Computed values

## LaLuS$_3$ (Cmcm)
DFT (r2SCAN) results
ε$_∞$ (r2SCAN): 6.63